Computed values

At the PBEsol+SOC level, neutral Ge$_{\mathrm{U}}$ in tetragonal UGeO$_{4}$ (I4$_{1}$/a) (24 atoms/cell) (remark: doubtful: the moment doesn't fit the electron count, so bands are partly filled on this k-mesh) shows a total spin magnetic moment of the cell of 3.017 Bohr magnetons, a highest spin moment of any atom of 1.195 Bohr magnetons and a maximum absolute site-resolved orbital moment m$_{orb}$ of 1.529 Bohr magnetons. According to r2SCAN meta-GGA, Bi$_{\mathrm{Se}}$ (site 4 of 4) in monoclinic MgCd$_{2}$SSe$_{2}$ (Cm) (1 out of 12) has a total spin magnetic moment of the cell of 1 Bohr magnetons and a highest spin moment of any atom of 0.296 Bohr magnetons. At the AM05 level, neutral H$_{\mathrm{i}}$ in trigonal RbCdInCl$_{6}$ (P312) (27 atoms/cell) shows a total spin magnetic moment of the cell of 1 Bohr magnetons and a highest spin moment of any atom of 0.441 Bohr magnetons. According to r2SCAN meta-GGA, Sr substituting for Sc in thortveitite (Sc2Si2O7) (C2/m) (1 in 6) has a total spin magnetic moment of the cell of 1 Bohr magnetons and a highest spin moment of any atom of 0.232 Bohr magnetons. At the vdW-DF2 level, Pb$_{\mathrm{Ga}}$ in orthorhombic K$_{2}$LiGaAs$_{2}$ (Cmce) (1 out of 4) (remark: doubtful: the moment doesn't fit the electron count, so bands are partly filled on this k-mesh) shows a total spin magnetic moment of the cell of 0.519 Bohr magnetons and a highest spin moment of any atom of 0.042 Bohr magnetons. According to PBEsol+SOC, neutral I$_{\mathrm{Pb}}$ (site 2 of 3) in monoclinic Pb$_{3}$TeO$_{4}$I$_{2}$ (C2) (30 atoms/cell) (remark: doubtful: the moment doesn't fit the electron count, so bands are partly filled on this k-mesh) has a total spin magnetic moment of the cell of 0.656 Bohr magnetons, a highest spin moment of any atom of 0.129 Bohr magnetons and a maximum absolute site-resolved orbital moment m$_{orb}$ of 0.019 Bohr magnetons. At the r2SCAN meta-GGA level, F substituting for O in TlSbO3 (R-3) (1 in 18) shows a total spin magnetic moment of the cell of 1 Bohr magnetons and a highest spin moment of any atom of 0.149 Bohr magnetons. At the DFT (PBEsol) level, V substituting for Si in 3C-SiC (F-43m) (3.7% V) (remark: doubtful: the moment doesn't fit the electron count, so bands are partly filled on this k-mesh) shows a total spin magnetic moment of the cell of 0.626 Bohr magnetons and a highest spin moment of any atom of 0.553 Bohr magnetons.